First-principles data

Mo<sub>7</sub>OsCu<sub>16</sub>O<sub>32</sub> (P1) by r²SCAN => D<sub>calc</sub> 5.47 g/cc, energy above the convex hull of competing phases 53 meV/atom, cohesion energy 4.88 eV atom⁻¹
Ta<sub>3</sub>Gd<sub>12</sub>SbO<sub>28</sub> (C2/m) by r²SCAN => D<sub>calc</sub> 8.32 g/cc, energy above the convex hull of competing phases 12 meV/atom, cohesion energy 7.01 eV atom⁻¹
MoYO<sub>3</sub> (Pnma) by r2SCAN+rVV10 => D<sub>calc</sub> 6.43 g/cc, energy above the convex hull of competing phases 143 meV/atom, cohesion energy 6.64 eV atom⁻¹
MgSc2S4 (Fd-3m) by r²SCAN => D<sub>calc</sub> 2.66 g/cc, energy above the convex hull of competing phases -14 meV/atom, cohesion energy 5.15 eV atom⁻¹
Ag<sub>2</sub>TeBr<sub>6</sub> (P2<sub>1</sub>/c) by r2SCAN+rVV10 => D<sub>calc</sub> 5.48 g/cc, energy above the convex hull of competing phases 20 meV/atom, cohesion energy 2.37 eV atom⁻¹
SnUTe<sub>4</sub> (Imm2) by r2SCAN+rVV10 => D<sub>calc</sub> 7.14 g/cc, energy above the convex hull of competing phases 31 meV/atom, cohesion energy 3.85 eV atom⁻¹
MoZrSi (Pnma) by r²SCAN => D<sub>calc</sub> 7.07 g/cc, energy above the convex hull of competing phases -61 meV/atom, cohesion energy 6.09 eV atom⁻¹, density of states at the Fermi energy 0.42 per eV per atom
LaGd3Ta12O36 (Cm) by r²SCAN => D<sub>calc</sub> 8.43 g/cc, energy above the convex hull of competing phases 5 meV/atom, cohesion energy 7.41 eV atom⁻¹
Ir<sub>2</sub>Ti<sub>2</sub>Ca (I4/mmm) by r2SCAN+rVV10 => D<sub>calc</sub> 9.00 g/cc, energy above the convex hull of competing phases 9 meV/atom, cohesion energy 6.20 eV atom⁻¹, density of states at the Fermi energy 0.79 per eV per atom
Co2NbGa (Fm-3m) by r²SCAN => D<sub>calc</sub> 8.96 g/cc, energy above the convex hull of competing phases -117 meV/atom, cohesion energy 5.03 eV atom⁻¹, density of states at the Fermi energy 0.20 per eV per atom
Ga<sub>2</sub>Sr<sub>3</sub>O<sub>6</sub> (I4/mmm) by r2SCAN+rVV10 => D<sub>calc</sub> 5.59 g/cc, energy above the convex hull of competing phases 3 meV/atom, cohesion energy 5.35 eV atom⁻¹
V8Ru (I4/mmm) by r²SCAN => D<sub>calc</sub> 7.12 g/cc, energy above the convex hull of competing phases 3 meV/atom, cohesion energy 5.00 eV atom⁻¹, density of states at the Fermi energy 1.28 per eV per atom